DFT results

formula	case	theory	remark	result
clean (100) surface of TiN	reaction [C6H6N]* + Mo(CO)6 → [C6H6N]Mo(CO)5* + CO at a full inhibitor layer of aniline (bound by aniline → C6H6N* + ½ H2; 4.5 per nm²), 1.78 nm² cell, gas at 10 Pa	transition-state theory on optB88-vdW//r²SCAN+rVV10	not checked against measurements; from a constrained structure, not a true saddle; the final products' energy is unknown; with estimated vibrations	log10 of net reaction events per site per second at 150 °C, disregarding competing reactions -60.1; log10 of net reaction events per site per second at 250 °C, disregarding competing reactions -49.0; log10 of net reaction events per site per second at 350 °C, disregarding competing reactions -41.4
aminated monoclinic HfO2(001), with 3.8 bridging NH2 and 3.8 bridging OH per nm²	reaction N-H* + Ru(tmm)(CO)3 → N-Ru(CO)3(tmm·H)* (Ru(tmm)(CO)3 = tricarbonyl(trimethylenemethane)ruthenium), 1.06 nm² cell	r²SCAN+rVV10	this method missed its lab check on barriers; a lower, reacted state exists; the slab has a lower form	ΔE‡ (from the adsorbed state) 1.59 eV